Simulation summary

1. CaPd5Ge2(103) (Immm): r2SCAN (remark: on (103), next to Ca and Pd) r2SCAN dissociative adsorption energy of H2S (adjacent fragments) -1.68 eV